DFT results

Formula; Space group; Case; Functional; Remark; Solute–vacancy binding energy (positive = attractive) [eV]
IrO2; P42/mnm; Bi migration by the vacancy mechanism, on Ir's site, paired with a vacancy of Ir; optB86b-vdW on r²SCAN geometries; not checked against measurements; 0.62
VN; P-6m2; Pd migration by the vacancy mechanism, on V's site, paired with a vacancy of V; optB86b-vdW on r²SCAN geometries; "not checked against measurements; a structure wasn't relaxed in its final electronic state"; 0.75
OsAl; Pm-3m; Ta migration by the vacancy mechanism, starting from Ta on Os's site and a vacancy of Os, whose lowest pair has Ta moved to Al's site; r2SCAN; "not checked against measurements; the host rearranges differently round the pair and the lone vacancy"; 1.04
TaB2; P6/mmm; V migration by the vacancy mechanism, on Ta's site, paired with a vacancy of Ta; optB86b-vdW on r²SCAN geometries; not checked against measurements; -0.03